DFT results

| formula | case | theory | result |
|---|---|---|---|
| aqueous species Ni(OH)4²⁻ | distorted tetrahedral, triplet | B3LYP-D4/C-PCM with no outer waters | shortest bond length from Ni to hydroxide 1.975 Å; longest bond length from Ni to hydroxide 1.997 Å |
| aqueous-phase [Ni(OH)2(H2O)4]+ | octahedral, spin multiplicity 2 | B3LYP-D4/C-PCM with no outer waters | shortest bond length from Ni to hydroxide 1.827 Å; longest bond length from Ni to hydroxide 1.833 Å; shortest bond length from Ni to water 1.996 Å; longest bond length from Ni to water 2.148 Å |